Computed values

Compound & Case & Functional & Remark & Result \\
\hline
InGaZnO₄ (amorphous, quench rate = 3 K/ps) & O atom (bonded to 1 Ga and 3 Zn; to 2 Ga and 2 Zn without the defect; 2.49 Å from the defect) at an O vacancy holding one H (charge -1; as H on metal; the missing O was bonded to 2 Ga and 2 Zn; nearest metals Zn at 1.3 Å, Zn at 1.6 Å, Ga at 2.3 Å, In at 2.8 Å and Ga at 3.2 Å) & r²SCAN & such values missed their lab check; a learned potential made the glass; it may ionize in a larger cell; metals trap two of the electrons, and in HSE06 such forms are almost never as stable as charge +1 & ¹⁷O quadrupole coupling C_Q (eQV_zz/h) 3.39 MHz; η (EFG) 0.44 \\
non-crystalline SiO₂ with 4.1 surface OH groups per square nanometer & reaction O-H* + HfCp(NMe2)3 → O-Hf(C5H5)(NMe2)2* + HNMe2 (HfCp(NMe2)3 = (cyclopentadienyl)tris(dimethylamido)hafnium) at a full inhibitor layer of butylphosphonic acid (bound by BuPO3H2 + OH* → PC4H10O3* + H2O; 3.4 per nm²), 1.45 nm² cell, gas at 10 Pa & transition-state theory on r2SCAN+rVV10 & not checked against measurements; from a constrained structure, not a true saddle; one patch of a glass that a learned potential made; the slab has a lower form; the true top may be higher; with estimated vibrations & log10 of the prefactor of the reaction from the adsorbed state in s⁻¹ at 250 °C 10.2; base-10 logarithm of the unimolecular rate constant from the adsorbed state in s⁻¹ at 250 °C -12.5 \\